Calculated properties

Calculations on the (010) surface of W7Ag [Cmmm] (11.1 Å film) with DFT-LDA yield a density of states within about 0.2 eV of the Fermi level of 0.727 states/eV per atom.

With HSE06 hybrid DFT, we obtain for Mg₂Ca₆N(111) surface [Fm3̄m] (11.8 Å film) a calculated band gap of 0.00 eV.

With HSE06 hybrid DFT, we obtain for a neutral vacancy on the Ca sublattice (V(Ca)) (next to 3 Ca, 1 La and 12 Pt) in Pt₈LaCa₃ [P1] (36-atom cell) a density of states within about 0.4 eV of the Fermi level of 0.480 states/eV per atom.

With MACE-MPA-0 (machine-learned potential), we obtain for the (10-10) surface of Pd2Te3 [P-3m1] (10.6 Å film) a surface energy of 0.31 J/m².

Calculations on KAuI4O12 [P1] with r2SCAN meta-GGA yield a calculated widest gap near the Fermi level of 2.565 eV and a calculated gap between filled and empty levels of 2.565 eV.

With GGA-PBEsol, we obtain for Ni₃Pt₂Y [P6/mmm] a lattice constant a of 5.015 Å and a lattice constant c of 4.133 Å.

With r2SCAN meta-GGA, we obtain for Au₃Ge₂(010) surface [P1̄] (5.3 Å film) a surface energy of 0.56 J/m².

Calculations on ordered Ta₀.₂Nb₀.₈Mn(101) surface [P4/mmm] (11.9 Å film) with vdW-DF3-opt1 (remark: doubtful: it includes the strain energy of another functional's geometry) yield a surface energy of 3.46 J/m².

Calculations on a Se substitutional on P (Se(P)) in Pd₅La₂P₂ [P4/mmm] (1 in 8) with SG4 yield a density of states within about 0.4 eV of the Fermi level of 0.353 states/eV per atom.

With SCAN+rVV10, we obtain for a neutral In vacancy in Ti4InGeC2 [P-6m2] (32-atom cell, from the pure elements) (remark: doubtful: it includes the strain energy of another functional's geometry) a formation energy of 2.68 eV.

With r2SCAN meta-GGA, we obtain for In substituting for Nb in Heusler NbCo2Al [Fm-3m] (1 in 8) a lattice constant a of 5.934 Å, a mean distance from the doped site to its 8 nearest neighbours of 2.630 Å and a change in volume per atom of 0.212 %.

Calculations on Nb substituting for Ag in delafossite AgInO2 [R-3m] (1 in 7) with GGA-PBEsol (remark: doubtful: the moment doesn't fit the electron count, so bands are partly filled on this k-mesh) yield a net spin moment of the cell of 2.572 μB and a largest spin moment on one atom of 0.866 μB.

Calculations on Zn₂Rh₄TiGe [P4/mmm] with r2SCAN meta-GGA yield a density of states within about 0.4 eV of the Fermi level of 0.317 states/eV per atom.

With HSE06 hybrid DFT, we obtain for Ru₃Sc₃Ge₂Si [P6̄2m] a calculated band gap of 0.00 eV.

Calculations on Zn substituting for Pd (13-fold site) in Pd3Au2Al [Cmmm] (5.56% Zn) with HSE06 hybrid DFT yield a density of states within about 0.4 eV of the Fermi level of 0.236 states/eV per atom.

With HSE06 hybrid DFT, we obtain for a Se substitutional on Te (Se(Te)) (4-fold site) in Pd₃Te₄ [C2/m] (1 in 16) a density of states within about 0.4 eV of the Fermi level of 0.420 states/eV per atom.

Calculations on ordered Mg₀.₇₅Zn₀.₁₂₅Hg₀.₁₂₅Se₀.₇₅Te₀.₂₅ [Cm] with HSE06 hybrid DFT yield a volume of 27.9 Å³ per atom.

Calculations on a neutral Ag vacancy (next to 2 S) in Ag2TeS [Cmc21] (32-atom cell) with r2SCAN meta-GGA yield a density of states within about 0.4 eV of the Fermi level of 0.136 states/eV per atom.

With GGA-PBEsol, we obtain for a neutral vacancy on the B sublattice (V(B)) (site 1 of 2) in Cr₂CaB₆ [Immm] (27-atom cell) a density of states within about 0.4 eV of the Fermi level of 0.403 states/eV per atom.

With HSE06 hybrid DFT, we obtain for the (110) surface of ThNiSi [I41md] (5.7 Å film) a calculated band gap of 0.00 eV.

Calculations on Be substituting for Ni in NiSi2 [Fm-3m] (1 in 8) with r2SCAN meta-GGA yield a lattice constant a of 5.397 Å, a mean distance from the doped site to its 8 nearest neighbours of 2.332 Å and a change in volume per atom of 0.460 %.

Calculations on a Si substitutional on In (Si(In)) in AlInBP₃ [Pmn2₁] (1 in 4) with GGA-PBEsol (remark: doubtful) yield a substitution energy of 0.22 eV.

With PET-OMAD-S (machine-learned potential), we obtain for PtBaGe₃(100) surface [I4mm] (9.1 Å film) a surface energy of 0.78 J/m².

Calculations on a Pt substitutional on Ni (Pt(Ni)) (site 2 of 5) in Ni₅PdCo₂ [R3m] (20% Pt) with PBEsol+DMFT yield a largest lasting moment of a d shell in the paramagnet of 1.333 μB and a largest instantaneous moment of a d shell of 1.826 μB.

With r2SCAN meta-GGA, we obtain for Ge substituting for Sb in Mg2InSbN4 [Pmn21] (1 in 4) a substitution energy of 0.62 eV.

With GGA-PBEsol, we obtain for La₆SbAs₅ [C2/m] a density of states within about 0.4 eV of the Fermi level of 0.209 states/eV per atom.

Calculations on a neutral vacancy on the O sublattice (V(O)) in Ta₄Sr₃O₁₂ [Im3̄] (38-atom cell, from the pure elements) with r2SCAN meta-GGA yield a formation energy of 6.99 eV.

Calculations on MoGeO₂(112̄0) surface [R3̄m] (5.6 Å film) with r2SCAN meta-GGA yield a surface energy of 0.94 J/m².

Calculations on Pb₁₀Al₂Mg₃S₁₅ [Cm] (far pair) with GGA-PBEsol yield a calculated widest gap near the Fermi level of 0.603 eV.

Calculations on ordered InP₀.₂₅As₀.₇₅(010) surface [Cm] (4.3 Å film) with r2SCAN meta-GGA yield a surface energy of 0.49 J/m².

With r2SCAN+SOC, we obtain for a Se substitutional on As (Se(As)) in rock-salt InAs [Fm3̄m] (1 in 16) (remark: doubtful) a density of states within about 0.4 eV of the Fermi level of 0.494 states/eV per atom.

With r2SCAN meta-GGA, we obtain for a Sn substitutional on As (Sn(As)) in In₇As₂Sb₅ [C2/m] (1 in 6) (remark: doubtful) a substitution energy of 0.63 eV.